DFT results

Ni2MgO3 [Immm, no. 71]; r2SCAN+U; mean atomic volume: 9.2 Å³ per atom
Ca2Eu2In2N [I41/amd], (100) surface; r²SCAN; γ_surf: 0.73 J m⁻²
D022-Ga3Ti; r²SCAN; formation energy: -0.40 eV per atom
SnCdCu2Te3Se [Cm, no. 8]; HSE; theoretical band-gap energy: 0.61 eV
ZrLi4O4 [Cmcm, no. 63]; G0W0@r2SCAN, before the exciton; theoretical G0W0 band gap without excitonic effects: 7.13 eV
Sr2AuSb [Fm-3m]; r²SCAN; ρ: 6.69 g/cm^3; ΔE vs. competing phases: 18 meV atom⁻¹; atomisation energy per atom: 3.46 eV per atom
ZrGe2 [Cmcm, no. 63], (001) surface plane; r2SCAN+rVV10; electron work function: 4.30 eV
TiW2 [P-3m1]; r²SCAN; mean atomic volume: 15.9 Å³ per atom
ε-Bi2O3; r²SCAN; ρ: 8.51 g/cm^3; ΔE vs. competing phases: -40 meV atom⁻¹; atomisation energy per atom: 3.90 eV per atom; vs measured: Bi2O3 (bismite, P21/c): density = 9.37 g/cm³; Bi2O3 (monoclinic, P21/c): cohesive energy = 3.573 eV per atom (0 K)
Ga2CaSe4 [P-3m1, no. 164]; r2SCAN+rVV10; E_exf: 15.7 meV/Å^2; exfoliation energy without dispersion correction: 3.22 meV/Å^2
Ti4NbC4 [C2/m]; r²SCAN; average surface energy of the equilibrium crystal shape: 2.055 J m⁻²; dominant facet family's share of the equilibrium crystal shape (ECS) area: 65 %; flatness of the minimum-surface-energy crystal shape: 1.05; elongation of the equilibrium morphology: 1.04; equilibrium morphology sphericity: 0.83; energy of formation of a 5 nm nanocrystal: -0.708 eV per atom
Bi2AsTe [R-3m, no. 166]; r2SCAN+rVV10; ρ: 8.69 g/cm^3; ΔE vs. competing phases: 95 meV atom⁻¹; atomisation energy per atom: 2.71 eV per atom; DOS at EF: 0.54 per eV per atom
YIrGe2 [Immm]; r²SCAN; net spin moment: 0.00 μ_B/atom
MgPd6Sn [P4/mmm]; r²SCAN; mean atomic volume: 15.6 Å³ per atom
HgMg15Te8S8 [C2, no. 5]; HSEsol; mean atomic volume: 27.2 Å³ per atom
GaCuTeS [Cc, no. 9]; HSE; theoretical smallest direct gap: 1.68 eV; bandgap calculated with spin–orbit coupling (SOC): 1.60 eV
AuGeTe [Pca21, no. 29]; r2SCAN+rVV10; shear modulus G: 27 GPa; elastic modulus: 73 GPa
Pd2NdSi [Pnma, no. 62]; r²SCAN (remark: 4f moments left out); net spin moment: 0.00 μ_B/atom
Nb8LiO14 [Pmc21, no. 26]; r²SCAN; ρ: 5.72 g/cm^3; ΔE vs. competing phases: 40 meV atom⁻¹; atomisation energy per atom: 6.67 eV per atom; DOS at EF: 0.13 per eV per atom
Hg8Cu16AgSi7Te24S8 [Cm, no. 8], (20-1) surface plane; r2SCAN+rVV10; γ_surf: 0.47 J m⁻²
Pt8Zr [I4/mmm, no. 139]; r²SCAN; shear modulus G: 85 GPa; elastic modulus: 229 GPa
In2BaP2 [P21/m, no. 11]; r2SCAN+rVV10; formation energy: -0.77 eV per atom
GdPt2Sn [P63/mmc], (10-13) surface, slab: large; learned potential, on a structure that it relaxed and DFT didn't; machine-learning force field (MLFF) adsorption energy ΔE_ads of H at a geometry relaxed only with the MLFF: -0.58 eV; machine-learning force field (MLFF) adsorption energy ΔE_ads of N at a geometry relaxed only with the MLFF: -0.36 eV; hydrogen adsorption energy minus nitrogen adsorption energy from a machine-learning force field (MLFF), on an MLFF-optimised structure not optimised by DFT: -0.22 eV
Sn3MgCa3 [C2/m, no. 12]; r2SCAN+rVV10; elongation of the equilibrium morphology: 1.03; flatness of the minimum-surface-energy crystal shape: 1.404; dominant facet family's share of the equilibrium crystal shape (ECS) area: 22 %; average surface energy of the equilibrium crystal shape: 0.74 J m⁻²; energy of formation of a 5 nm nanocrystal: -0.516 eV per atom; equilibrium morphology sphericity: 0.93
Zn4MoHf [F-43m, no. 216]; r²SCAN; shear modulus G: 93 GPa; elastic modulus: 232 GPa
Sn2Cd2As3P [C2, no. 5], (11-1) surface plane; r2SCAN+rVV10; γ_surf: 0.71 J m⁻²
Ni7CoSi8 [P-1, no. 2], (-111) surface plane; RPBE; ΔE_O (RPBE): -1.27 eV
BeCdSi2As4 [I-4], Ir on Si's site; r2SCAN, against HSE06's band edges; donor ionization energy: 1.21 eV; acceptor level position above Ev: 1.06 eV; energy separation between the deepest defect level and the nearest band edge: 0.74 eV
ZrTl2Ge3O9 [P63/m, no. 176]; HSE; net spin moment: 0.00 μ_B/atom
Li2C2O4 [P21/c, no. 14]; r²SCAN; ρ: 2.20 g/cm^3; ΔE vs. competing phases: 59 meV atom⁻¹; atomisation energy per atom: 5.43 eV per atom
Co4UB [P6/mmm, no. 191], (10-12) surface plane; r²SCAN; electron work function: 4.21 eV
HgCu2SiTeS3 [Cm, no. 8], Mg interstitial; the study of a defect (r2SCAN, against HSE06's band edges); formation energy of the defect with the Fermi level at mid-gap, under growth conditions that favour it: 2.00 eV; interstitial E_f at EF = Eg/2 (elemental chemical potential): -0.51 eV